First-principles data

Sb4Ta2O11 [P-1] / mBJ / hole mass (harmonic mean over directions) 2.622 m_e
orthorhombic Zn<sub>2</sub>BeSSe<sub>2</sub> [Imm2] / r2SCAN / hole mass (harmonic mean over directions) 0.375 m_e
PbSn5Te6 [C2/m] / r2SCAN (remark: doubtful: the gap is so narrow that the bands may be inverted) / hole mass (harmonic mean over directions) 0.038 m_e
trigonal Zn<sub>3</sub>Hg<sub>3</sub>Se<sub>5</sub>Te [P3m1] / HLE16 / hole mass (harmonic mean over directions) 0.282 m_e
trigonal Sc<sub>4</sub>Ga<sub>2</sub>N<sub>3</sub>P<sub>3</sub> [P3m1] / GAM / hole mass (harmonic mean over directions) 0.406 m_e
Cu4CoSn2S7 [C2] / HSE06 (remark: not the ground state) / hole mass (harmonic mean over directions) 0.378 m_e / largest spin moment on one atom 2.555 μB
La2STeH2 [P-3m1], +3% uniaxial strain along [1-100], other dimensions held / MVS / hole mass (harmonic mean over directions) 0.773 m_e
monoclinic Nb<sub>2</sub>FeS<sub>6</sub> [Cm], -1.6% uniaxial strain along [010] / vdW-DF-C09 (remark: doubtful) / hole mass (harmonic mean over directions) 2.394 m_e